First-principles data

compound; space group; theory; splitting of the top two valence bands [eV]
SrSnSe2; P21/c; r2SCAN+rVV10; 0.18
PdSO4; C2/c; r²SCAN; 0.06
Au3InTiTe4; P-43m; r2SCAN+rVV10; 0.00
KBaVO4; Pnma; r²SCAN; 0.00
Fr2RbScI6; Fm-3m; r2SCAN+rVV10; 0.00
C5H9Cl2N3; P21/c; r2SCAN+rVV10; 0.00
C10H11N3O3; Cc; r2SCAN+rVV10; 0.00
C5H17N2NaO11P2; P-1; r2SCAN+rVV10; 0.00
NaMg2AlS4; I-42m; r²SCAN; 0.12
RbLiAg2Br4; I222; r2SCAN+rVV10; 1.41
Pb3O(OH)2I2; C2/m; r²SCAN; 0.02
CdZn2AsI3; Pm; r2SCAN+rVV10; 0.04
Ba3SiO3(PO4)(OH); C2; r²SCAN; 0.01
KHTeOF4; P21; r²SCAN; 0.00
C14H34N12O12S4; P-1; r2SCAN+rVV10; 0.00
WMoSe3S; P-6m2; r2SCAN+rVV10; 0.00
La3CoWO6S3; P63/m; r²SCAN; 0.04
Rb2TaTe3; P-1; r2SCAN+rVV10; 0.63
Li2PdF6; P42/mnm; r²SCAN; 0.00
Th2CCl3; C2/m; r2SCAN+rVV10; 1.92
AuInO2; P63/mmc; r²SCAN; 0.00
SrGeSeO6; P-31c; r²SCAN; 0.00
GaO; Immm; r²SCAN; 2.00
Li2PbMg3O6; C2/m; r²SCAN; 0.00
Li2CaHgCl6; R3; r²SCAN; 0.00
Rb2KNaI4; P2/m; r2SCAN+rVV10; 0.00
RbSrHoBr6; P-31c; r2SCAN+rVV10; 0.00
Cs3Sr2CaBr9; P-3m1; r2SCAN+rVV10; 0.00
Ag2CdSnSe2S2; C2; r2SCAN+rVV10; 0.01
Ac2GeF8; C2; r²SCAN; 1.76
Cs2KTlCl6; Fm-3m; r2SCAN+rVV10; 0.00
Pr(OH)2Cl; P21/m; r²SCAN; 0.07